Simulation summary

electron-induced heterolytic cleavage TiH₄ → TiH₃⁺ + H⁻ with isomerization of the cation in the gas phase by CCSD(T)//ωB97X-D3(BJ) (remark: not checked against measurements) -> thermodynamic threshold energy at 0 K 8.89 eV
gas-phase dissociative electron attachment e⁻ + GeH2(SMe2) → GeH(SMe2) + H⁻ by CCSD(T)//ωB97X-D3(BJ) (remark: not checked against measurements) -> thermodynamic threshold energy at 0 K 2.27 eV
Br⁺ fragment ion production via e⁻ + PHBr → PH + Br⁺ + 2e⁻ in the gas phase by PBE0-D3(BJ)//ωB97X-D3(BJ) (remark: not checked against measurements) -> thermodynamic threshold energy at 0 K 14.57 eV
F⁺ fragment ion production via e⁻ + WOF₂ → WOF + F⁺ + 2e⁻ in the gas phase by r2SCAN-D4//ωB97X-D3(BJ) (remark: not checked against measurements) -> thermodynamic threshold energy at 0 K 23.63 eV
gas-phase dissociative ionization e⁻ + phenol → Ph + OH⁺ + 2 e⁻ by ωB97M-V//ωB97X-D3(BJ) -> thermodynamic threshold energy at 0 K 17.76 eV
dissociative attachment process e + AlFCl → F + AlCl⁻ in the gas phase by B2GP-PLYP-D3(BJ)//ωB97X-D3(BJ) (remark: not checked against measurements) -> thermodynamic threshold energy at 0 K 4.54 eV
gas-phase dissociative ionization e⁻ + TaPhF4 → TaPhF3⁺ + F + 2 e⁻ by B2GP-PLYP-D3(BJ)//ωB97X-D3(BJ) (remark: not checked against measurements) -> thermodynamic threshold energy at 0 K 12.64 eV
ion-pair dissociation of gaseous CaS into Ca⁺ and S⁻ by electron impact by PBE0-D3(BJ)//ωB97X-D3(BJ) (remark: not checked against measurements) -> thermodynamic threshold energy at 0 K 7.49 eV
electron-impact cracking of SnH₂(NH₂) gas to SnH(NH₂)⁺ + H + 2e⁻ by r2SCAN-D4//ωB97X-D3(BJ) (remark: not checked against measurements) -> thermodynamic threshold energy at 0 K 9.99 eV
gas-phase dissociative ionization e⁻ + InMe(OH) → InMe⁺ + OH + 2 e⁻ by B2GP-PLYP-D3(BJ)//ωB97X-D3(BJ) (remark: not checked against measurements) -> thermodynamic threshold energy at 0 K 9.74 eV
electron-impact cracking of BCl(NH₃) gas to B(NH₃)⁺ + Cl + 2e⁻ by B2GP-PLYP-D3(BJ)//ωB97X-D3(BJ) (remark: not checked against measurements) -> thermodynamic threshold energy at 0 K 10.75 eV
the gas-phase dissociative electron attachment e⁻ + PbI4 → PbI3 + I⁻ by PBE0-D3(BJ)//ωB97X-D3(BJ) (remark: not checked against measurements) -> thermodynamic threshold energy at 0 K -1.41 eV
the gas-phase dissociative electron attachment e⁻ + AsH(OH) → As(OH) + H⁻ by ωB97M-V//ωB97X-D3(BJ) (remark: not checked against measurements) -> thermodynamic threshold energy at 0 K 2.05 eV
ion-pair production in the gas phase (e + CH₂FCH₂ → CH₂F⁺ + CH₂⁻ + e), parent molecule: 2-fluoroethyl radical by PBE0-D3(BJ)//ωB97X-D3(BJ) (remark: not checked against measurements) -> thermodynamic threshold energy at 0 K 12.86 eV
the gas-phase dissociative ionization e⁻ + GeH(GeH3) → Ge(GeH3) + H⁺ + 2 e⁻ by PBE0-D3(BJ)//ωB97X-D3(BJ) (remark: not checked against measurements) -> thermodynamic threshold energy at 0 K 16.42 eV
fragmentation of a free InF molecule into atomic indium and the F⁻ anion upon electron capture by PBE0-D3(BJ)//ωB97X-D3(BJ) (remark: not checked against measurements) -> thermodynamic threshold energy at 0 K 2.00 eV